First-principles data

crystal & space group & system & method & remark & result \\
\hline
quartz (silica) & P3$_2$21 & arsenic-zirconium pair (AsSi–ZrSi), charge 0, spin 1/2, about C1 symmetry, nucleus: O with 1 Si at 1.63 Å and 1 As at 1.79 Å, 1.79 Å from the atom with the most spin & r2SCAN on HSE06 geometries & this charge is never the stable one; in a test radical the isotropic part was over 25% off the all-electron value & isotropic ¹⁷O hyperfine coupling a -142 MHz; axial ¹⁷O hyperfine coupling b (A∥ = a + 2b) -32.0 MHz \\
cubic Y2O3 & Ia-3 & Zr on Y's site next to interstitial H, charge -1, spin 1/2, on the Y site with 6 O at a mean 2.28 Å, about C1 symmetry, nucleus: O with 1 Zr at 2.18 Å and 3 Y at 2.25 to 2.30 Å, 2.18 Å from the atom with the most spin & DFT-HSE06 & - & isotropic ¹⁷O hyperfine coupling a -8.28 MHz; axial ¹⁷O hyperfine coupling b (A∥ = a + 2b) -3.88 MHz; quadrupole coupling eQVzz/h of ¹⁷O -1.16 MHz; field-gradient asymmetry η 0.41; net spin on the atom (in its Voronoi cell) 0.061 electrons; net s spin on the atom (in its PAW sphere) 0.001 electrons \\
monoclinic hafnium oxide & - & scandium-zirconium pair (ScHf–ZrHf), charge +1, spin 1, about C1 symmetry, nucleus: O with 3 Hf at 2.04 to 2.21 Å, 2.63 Å from the atom with the most spin & DD-PBE0 on HSE06 geometries & - & isotropic ¹⁷O hyperfine coupling a -7.66 MHz; axial ¹⁷O hyperfine coupling b (A∥ = a + 2b) -6.97 MHz; quadrupole coupling eQVzz/h of ¹⁷O -1.77 MHz; net spin on the atom (in its Voronoi cell) 0.085 electrons \\
monoclinic ZrO2 & P21/c & vanadium (V, which isn't a vacancy) on Zr's site, charge -2, spin 3/2, about C1 symmetry, nucleus: O with 3 Zr at 2.10 to 2.23 Å and 1 V at 2.26 Å, 2.26 Å from the atom with the most spin & r2SCAN on HSE06 geometries & in a test radical the isotropic part was over 25% off the all-electron value & isotropic ¹⁷O hyperfine coupling a -2.99 MHz; axial ¹⁷O hyperfine coupling b (A∥ = a + 2b) 0.59 MHz \\